Simulation summary

| crystal | space group | case | functional | remark | result |
|---|---|---|---|---|---|
| diamond cubic silicon | Fd$\bar{3}$m, cubic | O$_\text{i}$-Sb$_\text{Si}$ associate, defect charge +1, near-Cs geometry, strictly C1 | PBEsol at r2SCAN's lattice | - | average distance between the defect O and its 2 neighbouring Si atoms in a supercell of 64 lattice sites sampled at a single k-point 1.630 Å |
| hydroxylated monoclinic ZrO2(-111), with 4.5 bridging OH per nm² | - | reaction O-H* + SiMe2(NMe2)2 → O-SiMe2(NMe2)* + HNMe2 (SiMe2(NMe2)2 = bis(dimethylamino)dimethylsilane), 1.33 nm² cell | ωB97M-V//r2SCAN+rVV10 | r2SCAN+rVV10 missed its lab check on barriers | E$_{TS}$ − E(separated reactants) -0.59 eV |
| hydroxylated monoclinic HfO2(001), with 7.6 bridging OH per nm² | - | reaction O-H* + GaMe3 → O-GaMe2* + CH4 (first ligand exchange), 1.06 nm² surface cell | transition-state theory on r2SCAN+rVV10 | this method missed its lab check on barriers | decadic logarithm of the rate of passage over the barrier (s⁻¹ per empty site) starting from gas at 1 Torr and 400 °C 4.5; base-10 log of the elementary-step rate constant, in s⁻¹, from the adsorbed initial state at 100 °C 6.0; base-10 log of the elementary-step rate constant, in s⁻¹, from the adsorbed initial state at 200 °C 7.5; base-10 log of the elementary-step rate constant, in s⁻¹, from the adsorbed initial state at 300 °C 8.4; base-10 log of the elementary-step rate constant, in s⁻¹, from the adsorbed initial state at 400 °C 9.1 |
| atomic O adsorbed on fluorinated bixbyite In2O3(111), with 3.4 bridging F per nm² | - | surface coverage 0.56 /nm² | rev-vdW-DF2//r2SCAN+rVV10 | not checked against measurements; a bond of the surface opens | electronic adsorption energy ΔE$_{ads}$, exothermic negative -2.30 eV; E(adsorbate/surface) − E(surface) − ½E(O$_2$) 0.79 eV |
| cleavage of the Si–H bond in the Si(GeH$_3$)$_2$(SiH$_3$)–H cluster model of SiGe by OH⁻ in aqueous solution | - | 3 additional explicit water molecules, 1 M etchant, associative mechanism | r2SCAN-D4/SMD//B3LYP-D4 | this method missed its lab check; the change with temperature is unreliable | log10 of the Eyring rate constant per bond (s⁻¹) at 80 °C and 1 M etchant 0.6 |
| wurtzite gallium nitride | P6$_3$mc, hexagonal | V$_\text{Ga}$-Sc$_\text{Ga}$ associate, total magnetic moment 3 μB for q = 0 and 2 μB for q = -1 | DD-r2SCAN | the spin is unsure; such barriers missed their lab check, and real ones can be far lower | electron capture barrier from Marcus theory (initial charge state 0) 0.92 eV |
| hydroxylated tetragonal SrTiO3(001), SrO-ended, with 3.3 OH that bridge two Sr and 3.3 lattice OH per nm² | - | etch step *Sr + *OH + HCl(g) → *Sr-Cl + H2O(g) (HCl turning OH into H2O, with its Cl going to Sr), surface unit cell of 1.21 nm² | HSE06-D3(BJ)//r2SCAN+rVV10 | not checked against measurements; a better way to the gas may need less; the surface is metastable, as it has a lower form | reaction energy of the product desorption step 1.21 eV |
| clean (110) surface of NiAl | - | surface Al atom (bonded to 6 Ni and 2 Al, and to F of the adsorbate; 0.3 Å above the adsorbate-free surface's top heavy atom) beside reacted hexafluorobutadiene (split into 2 × F (on Al) and C4F4 (on Al and Ni)), at a coverage of 1.08/nm² | r2SCAN ΔSCF on r2SCAN+rVV10 geometries | its lab check passed, but had no case like this; other products may be lower | binding energy offset of the aluminum 2p3/2 photoemission peak from the substrate's own peak 0.18 eV; Al 2p3/2 core-level shift excluding final-state screening, relative to the same line of the substrate 0.04 eV; ΔBE_final(Al 2p3/2) vs. substrate peak 0.14 eV |
| orthorhombic Li$_4$Ba$_3$Bi$_4$ | Immm, orthorhombic | relaxed using the r2SCAN functional, a the shortest axis and c the longest | hybrid DFT (HSE06) | without dispersion, so weakly bound layers or chains may lie too far apart; its Fermi surface is small, so slight doping could change this greatly | Sharvin conductance per unit area through the (001) plane 0.00881 ×10¹⁵ S/m²; Sharvin conductance per unit area through the (100) plane 0.0338 ×10¹⁵ S/m²; Sharvin conductance per unit area through the (010) plane 0.0649 ×10¹⁵ S/m²; Sharvin conductance per unit area through the (110) plane 0.0469 ×10¹⁵ S/m²; Sharvin conductance per unit area through the (101) plane 0.0325 ×10¹⁵ S/m²; Sharvin conductance per unit area through the (011) plane 0.0590 ×10¹⁵ S/m² |
| bare Mo(110) as against amorphous SiO$_2$ with 4.1 × 10¹⁴ OH/cm² | - | initial uptake of Mo(CO)6 after the inhibitor ethanol (100 Pa; a full layer wherever it stays), gas-phase precursor at a pressure of 10 Pa | transition-state theory on rev-vdW-DF2//r2SCAN+rVV10 (no better than guessing on published processes) | this method missed its lab check on sticking probabilities; first steps on ideal surfaces, not a film's selectivity; one patch of a glass that a learned potential made; the slab has a lower form; this approach missed its lab check on selectivity; uptake on Mo(110) is rough | lg of the substrate-to-substrate uptake rate ratio, Mo(110) divided by SiO$_2$, T = 150 °C -16.3; lg of the substrate-to-substrate uptake rate ratio, Mo(110) divided by SiO$_2$, T = 250 °C -13.7; lg of the substrate-to-substrate uptake rate ratio, Mo(110) divided by SiO$_2$, T = 350 °C -11.9 |
| amorphous Ga-Zn oxide (Ga:Zn = 1:5) | - | Ga atom (bonded to 4 O; 2.46 Å from the defect) at interstitial H (charge -1; as a hydroxyl; nearest metals Zn at 2.3 Å, Zn at 2.4 Å, Ga at 2.5 Å, Zn at 2.5 Å and Zn at 2.6 Å) | HSE06 on r2SCAN geometries | such values missed their lab check; a learned potential made the glass; it may ionize in a larger cell; metals trap two of the electrons, and in HSE06 such forms are almost never as stable as charge +1; includes a lasting rearrangement of the glass | ⁷¹Ga quadrupole coupling constant (C_Q) 20.6 MHz |
| gaseous Al(AsH3) | - | name: (arsine)aluminium | binary-encounter-Bethe (BEB) theory on Hartree-Fock orbitals with an ωB97M-V threshold | not checked against measurements | total electron-impact ionization cross section Q$_{ion}$(50 eV) 10.9 Å²; total electron-impact ionization cross section Q$_{ion}$(70 eV) 10.2 Å²; total electron-impact ionization cross section Q$_{ion}$(100 eV) 8.99 Å²; total electron-impact ionization cross section Q$_{ion}$(200 eV) 6.22 Å²; total electron-impact ionization cross section Q$_{ion}$(500 eV) 3.30 Å²; total electron-impact ionization cross section Q$_{ion}$(1000 eV) 1.92 Å² |
| SiHCH$_3$* ⟶ CH$_3$* + SiH* dissociation on the mixed Ru/Si-terminated (110) facet of RuSi (CsCl type) | - | - | harmonic transition-state theory on rev-vdW-DF2 | this method missed its lab check on barriers | log10(k$_f$/s⁻¹) at 200 °C 0.6; log10(k$_f$/s⁻¹) at 300 °C 2.7; log10(k$_f$/s⁻¹) at 400 °C 4.2; log10 of the backward rate constant in site⁻¹ s⁻¹ at 300 °C and unit coverages 9.6 |
| an isolated pair of neutral H and Hg atoms | - | lowest electronic state found, head-on collision, by centre-of-mass energy | scalar-relativistic Hartree-Fock | not checked against measurements | distance of closest approach at 1 eV 1.369 Å; distance of closest approach at 3 eV 1.217 Å; distance of closest approach at 10 eV 1.000 Å; distance of closest approach at 30 eV 0.781 Å; distance of closest approach at 100 eV 0.557 Å; distance of closest approach at 300 eV 0.3815 Å |
| single Cu adatom on a pseudomorphic Ni bilayer on Cu(100) | - | - | DFT-PBEsol | the added element's arrangement is assumed | d$_{TS}$(ad–Ni), shortest, lowest-barrier hop 2.26 Å; vertical distance above the clean surface's outermost atom at the saddle of the minimum-barrier hop 1.78 Å; q$_{Bader}$ at the saddle point of the easiest hop 0.06 e; adatom local spin magnetic moment, magnitude, by Hirshfeld analysis at the saddle of the minimum-barrier hop 0.02 μ_B |
| an isolated pair of neutral B and Co atoms | - | lowest electronic state found, positive if the Co end is positive | scalar-relativistic r2SCAN | - | dipole at 0.35 Å internuclear separation -4.15 D; dipole at 0.4 Å internuclear separation -1.34 D; dipole at 0.45 Å internuclear separation -1.67 D; dipole at 0.5 Å internuclear separation -1.97 D; dipole at 0.6 Å internuclear separation -2.13 D; dipole at 0.7 Å internuclear separation -1.30 D |